DFT results

According to r2SCAN+rVV10, GaHfO5Sc [Pnma] has a net magnetic moment μ of 0.00 Bohr magnetons per atom.
According to hybrid DFT (HSE06), CeCl6Mn [P2/c] has a net magnetic moment μ of 0.00 Bohr magnetons per atom.